Calculated properties

compound; case; functional; remark; local band energy relative to EF in cation plane 1, with the defect minus without [eV]; local band energy relative to EF in cation plane 2, with the defect minus without [eV]; local band energy relative to EF in cation plane 3, with the defect minus without [eV]; local band energy relative to EF in cation plane 4, with the defect minus without [eV]; local band energy relative to EF in cation plane 5, with the defect minus without [eV]; local band energy relative to EF in cation plane 6, with the defect minus without [eV]
short-circuited Pt(111)/wurtzite Al0.67Sc0.33N(0001)/Pt(111) capacitor; 8 cation planes thick, ordered alloy with zigzag chains of the rarer cation, fcc Pt strained to fit the film, abrupt single-domain model, polarized from bottom to top, with one added H atom in the layer of cation plane 7 from the bottom, one per 55 Å², neutral cell, planes counted from the interface that the polarization points away from; r2SCAN+rVV10; not checked against measurements; -0.09; -0.17; -0.29; -0.42; -0.50; -0.54
a shorted capacitor of wurtzite AlN (0001) between Al(111) electrodes; 8 cation planes thick, fcc Al strained to fit the film, abrupt single-domain model, polarized from bottom to top, with one N vacancy in the layer of cation plane 5 from the bottom, one per 58 Å², neutral cell, planes counted from the interface that the polarization points away from; r2SCAN+rVV10; "not checked against measurements; an electrode reconstructed"; -0.33; -0.66; -0.99; -1.30; -1.53; -0.99